DFT results

1. ReSi (P213): r2SCAN density 13.13 g/cc, ΔE vs. competing phases 52 meV/atom, cohesive energy 6.40 eV per atom, density of states at the Fermi energy 0.62 per eV per atom; vs experiment: density = 13.1 g/cm³ (FeSi type (B20), X-ray)
2. CsAgZn12Al2 (P321): r2SCAN+rVV10 total magnetic moment per atom 0.00 μ_B/atom
3. Y2Ge5 (Immm), (114) surface, slab: large: RPBE energy of oxygen adsorption with the revised Perdew–Burke–Ernzerhof (RPBE) functional -0.97 eV
4. Co20B7 (I4, tetragonal): r2SCAN total magnetic moment per atom 1.11 μ_B/atom
5. MgNi (Fd-3m, cubic): r2SCAN (remark: the magnetic order is undecided) maximum local magnetic moment 0.23 μB, saturation magnetic polarisation Js 0.00 T, magnitude of the spin polarization at the Fermi level 0.00 %, energetic preference for ferromagnetism over the lowest-lying alternative ordering 0.0 meV per magnetic atom
6. Hf15WC16 (Im-3m, cubic): r2SCAN bulk elastic modulus 255 GPa
7. potassium cyanamide (C2/m, monoclinic): r2SCAN+rVV10 E_form -0.63 eV per atom
8. LiZr3Pt2N (Fd-3m): r2SCAN mean specific surface energy of the Wulff polyhedron 1.61 J/m2, Wulff shape flatness 1, equilibrium crystal shape (ECS) elongation 1, sphericity of the equilibrium crystal shape 0.93, formation energy of a 5 nm nanoparticle -1.009 eV per atom
9. Cs2MgGeTe2S2 (P-421m): HSEsol theoretical direct gap Eg^dir 2.41 eV, theoretical energy gap including spin-orbit interaction 2.17 eV, density 4.30 g/cc, ΔE vs. competing phases 96 meV/atom
10. CsBa2TcO6 (P2_1/c, monoclinic): HSE06 theoretical band-gap energy 2.42 eV
11. Cs3Cu2Cl5 (Pnma, orthorhombic): r2SCAN E_form -1.62 eV per atom
12. Y5SnTe4 (I4/m, tetragonal), (001) surface plane: r2SCAN r2SCAN molecular adsorption energy of NH3 -1.04 eV
13. SrInSnBr5 (P21/c): r2SCAN+rVV10 E_form -1.41 eV per atom
14. ordered Nd2Te0.5Se2.5 (I-4, tetragonal): r2SCAN bulk elastic modulus 57 GPa
15. NiFe3O6 (P1): r2SCAN+U (remark: the magnetic order is undecided) maximum local magnetic moment 3.87 μB, saturation magnetic polarisation Js 0.47 T, energetic preference for ferromagnetism over the lowest-lying alternative ordering -133 meV per magnetic atom
16. Zr12Co15Al32 (P4/mmm, tetragonal): PBEsol density 5.50 g/cc, ΔE vs. competing phases -6 meV/atom, density of states at the Fermi energy 0.70 per eV per atom
17. NaYAgScO4 (P21/m): r2SCAN theoretical band-gap energy 3.19 eV
18. silicon carbide (P2_1/c, monoclinic): r2SCAN theoretical direct gap Eg^dir 2.92 eV; vs experiment: SiC (cubic, F-43m): smallest direct gap = 6.0 eV (300 K)
19. ordered Ge0.05Si0.95C (Pm, monoclinic): r2SCAN+rVV10 total magnetic moment per atom 0.00 μ_B/atom
20. AgPH2S (P4_1, tetragonal): r2SCANh total magnetic moment per atom 0.00 μ_B/atom
21. Ni9Sn4Te8 (P63/mmc): LDA total magnetic moment per atom 0.00 μ_B/atom
22. η′-Cu6Sn5, (112) surface plane: RPBE (remark: on (112), O next to Sn, H to Cu) dissociative adsorption barrier of gas-phase H2O (RPBE) 1.11 eV, RPBE transition-state energy for H2O dissociation 1.11 eV
23. TcBTeO8 (C2221): HSE06 theoretical band-gap energy 1.15 eV
24. NaV3N4 (P-3m1, trigonal): r2SCAN volume per atom 9.4 Å^3/atom